First-principles data

formula, system, functional, remark, result
Langmuir–Hinshelwood step acac(a) + CH₃CH₂OH(a) → Hacac(a) + CH₃CH₂O(a) over Cu(111), "Hacac: acetylacetone (enol), acac: acetylacetonate", harmonic transition-state theory on optB88-vdW//rev-vdW-DF2, the same calculation in rev-vdW-DF2 missed its lab check on barriers, "log10 of the backward rate constant in s⁻¹ (300 °C, per site at unit coverages) 10.4"
"bare NiSi(010), in the setting Pnma, whose b is the shortest axis", "surface Ni atom (bonded to 4 Si, and to N of the adsorbate; 0.3 Å above the adsorbate-free surface's top heavy atom) beside reacted Ta(NMe2)5 (split into C8H24N4Ta (on Ni and Si) and C2H6N (on Ni and Si)), coverage 0.44 per nm²", RPBE ΔSCF on r²SCAN+rVV10 geometries, "its lab check passed, but had no case like this; the thin slab distorts; the surface is metastable, as it has a lower form; its calibration, in a metal, may not carry over; other products may be lower", "core-level Ni 2p3/2 binding energy (from the Fermi level, calibrated to one measured line) 852.79 eV"
monoclinic hafnium oxide, "Ti–Zr defect pair (TiHf–ZrHf), charge +1, spin 1/2, about C1 symmetry, nucleus: Ti with 7 O at 1.88 to 2.24 Å, part of the defect, 2.06 Å from the atom with the most spin", r²SCAN on HSE06 geometries, not checked against measurements, quadrupole coupling eQVzz/h of ⁴⁷Ti 11.5 MHz
As dangling bond (backed by three Ga) with added OH near the interface of HfO2 on GaAs(110), "1.1 Å into GaAs from interface 2, the lower-side (110) GaAs–HfO₂ interface", HISS, one site in one model; one charge is only metastable; a lower structure may be missing; the passivant also bonds to other atoms; the passivant doesn't stay bonded at the defect; the defect moves or rebonds away from this site; its depth differs with its charge; the same calculation in HSE06 missed its lab check, transition level above valence band of GaAs (0/-1) -0.30 eV